{"formula": "Ru2CuAl6 (100) surface", "sg": "C2/m", "case": "thickness t = 4.2 Å", "xc": "WC", "WF [eV]": 3.41}
{"formula": "Heusler TiFe2Sn (110) surface", "case": "thickness t = 8.4 Å", "xc": "DFT (PBEsol)", "remark": "doubtful", "surface energy γ [J/m²]": 2.32}
{"formula": "MoPb2 (0001) surface", "sg": "P6222", "case": "thickness t = 15.1 Å", "xc": "MACE-MPA-0 (machine-learned potential)", "surface energy γ [J/m²]": 0.43}
{"formula": "diamond cubic Si", "sg": "Fd-3m", "experiment": "shear modulus = 66.6 GPa (isotropic aggregate from single-crystal data), Young's modulus = 169 GPa (along cantilever length), C11 = 166 GPa (cubic, single crystal, 298 K), C12 = 64 GPa (single crystal, 300 K), C44 = 79.62 GPa (diamond, 298 K, p-type, 410 ohm cm, ultrasound), Poisson's ratio = 0.27 (single crystal, in (100) plane)", "xc": "r2SCAN meta-GGA", "G_VRH [GPa]": 68.21, "Hill Young's modulus EH [GPa]": 165.9, "elastic stiffness c11 [GPa]": 167.7, "elastic stiffness c12 [GPa]": 62.48, "elastic stiffness c44 [GPa]": 81.16, "Poisson's ratio from the Hill-averaged bulk and shear moduli": 0.216}
{"formula": "NaInTe2", "sg": "I4/mcm", "case": "(101) surface, 5.4 Å film", "xc": "DFT (PBEsol)", "IP [eV]": 4.30}
{"formula": "TaGeSi (0001) surface", "sg": "P3212", "case": "thickness t = 8.9 Å", "xc": "DFT (PBE)", "remark": "doubtful: it includes the strain energy of another functional's geometry", "surface energy γ [J/m²]": 2.01}
{"formula": "LiRh2As", "sg": "Fm-3m", "case": "Co_{Rh}, sublattice concentration 1/16", "xc": "DFT (PBEsol)", "average DOS within approximately ±0.4 eV of the Fermi level [states/eV per atom]": 0.486, "spin polarization around the Fermi energy [%]": 5.69, "net spin magnetisation per cell [μ_B]": 1.046, "maximum local spin moment [μ_B]": 0.711}
{"formula": "wurtzite aluminum phosphide (10-10) surface", "sg": "P63mc", "case": "thickness t = 6.7 Å", "xc": "PET-MAD-S 1.6 (machine-learned potential)", "surface energy γ [J/m²]": 0.87}